DFT results

GLLB-SC gives Ta3VO10 (Pm) (-1% biaxial strain in the (001) plane) an average electron effective mass of 2.97 m0. PBEsol gives calcite-type gallium borate (+3% biaxial strain parallel to (10-10)) an average electron effective mass of 0.53 m0. optB88-vdW predicts that Sr2TiSnO6 (I4/m) has an average electron effective mass of 0.52 m0. PBE gives In3GaO6 (R3) (-0.8% biaxial strain in the (0001) plane) an average electron effective mass of 0.16 m0. LDA gives monoclinic Ag3PO4 (silver orthophosphate) (C2/c, #15) (-1% biaxial strain parallel to (010)) an average electron effective mass of 0.60 m0. PBEsol gives trigonal In2AlN3 (P-3m1, #164) (under 8 GPa) an average electron effective mass of 0.14 m0. PBE predicts that tetragonal ordered ZnS0.5Se0.5 (P-4m2, #115) ((110)-plane biaxial strain: +1.5%, cell clamped out of plane) has an average electron effective mass of 0.12 m0. LAK predicts that orthorhombic HfP2S6 (Fdd2, #43) (remark: doubtful) has an average electron effective mass of 1.99 m0. PBEsol gives rhombohedral Sc2InB2N5 (R-3m, #166) an average electron effective mass of 0.36 m0. r²SCAN predicts that orthorhombic ZrGeO4 (zirconium germanate) (Pmn21, #31) (+1.5% biaxial strain parallel to (100)) has an average electron effective mass of 0.40 m0. LDA+U predicts that AsNbO4 (Cmcm) (remark: doubtful) has an average electron effective mass of 0.53 m0. PBEsol gives Mg3Zn2Cd3Se8 (Pm) an average electron effective mass of 0.11 m0. LDA predicts that trigonal TiSiO4 (titanium orthosilicate) (P-3m1, #164) (under 2 GPa) has an average electron effective mass of 1.17 m0. PBE predicts that orthorhombic CsScHf2O6 (Amm2, #38) (remark: doubtful) has an average electron effective mass of 1.69 m0. PBEsol gives InScO3 (C2/m) an average electron effective mass of 0.41 m0. PBEsol gives tetragonal ordered Ga0.5Al0.5P (P-4m2, #115) (remark: doubtful) an average electron effective mass of 0.41 m0. r2SCAN+rVV10 gives Pb2ZrSnO6 (I4mm) an average electron effective mass of 0.33 m0. r2SCAN+rVV10 predicts that monoclinic ZnCdAl4Se8 (C2, #5) has an average electron effective mass of 0.21 m0. r²SCAN predicts that Ca2NH (P-6m2) (at 6 GPa) has an average electron effective mass of 3.41 m0. r²SCAN predicts that rhombohedral SrSc2ZrO6 (R32, #155) has an average electron effective mass of 0.76 m0. PBE predicts that ScCu2GaO4 (P-3m1) has an average electron effective mass of 0.46 m0. PBEsol gives Al4SiO8 (C2/m) (at 1.5 GPa) an average electron effective mass of 0.40 m0. LDA gives SbScO3 (P4mm) an average electron effective mass of 0.31 m0. revPBE predicts that monoclinic LaYLu2O6 (Pm, #6) (uniaxial strain ∥ [100]: -1%) has an average electron effective mass of 0.64 m0. rev-vdW-DF2 predicts that rhombohedral AgPO3 (silver metaphosphate) (R3m, #160) has an average electron effective mass of 0.43 m0. r²SCAN gives trigonal ordered Ge0.125Si0.875C (P3m1, #156) an average electron effective mass of 0.36 m0. PBEsol gives monoclinic Ag2TeO3 (silver tellurite) (C2/m, #12) (uniaxial strain ∥ [100]: -3%) an average electron effective mass of 1.11 m0. r²SCAN gives Ga5PAs4 (R3m) (+0.5% biaxial strain in the (0001) plane) an average electron effective mass of 0.07 m0. PBE predicts that rhombohedral SnCdF4 (R-3m, #166) has an average electron effective mass of 0.57 m0. r²SCAN predicts that rhombohedral Mg2CdZn2O5 (R3m, #160) (uniaxial strain ∥ [0001]: +3%) has an average electron effective mass of 0.27 m0. PBEsol gives rhombohedral ordered Mg0.2Zn0.8O (R3m, #160) an average electron effective mass of 0.17 m0. r²SCAN predicts that orthorhombic PbCd2SeTe2 (Imm2, #44) has an average electron effective mass of 0.35 m0.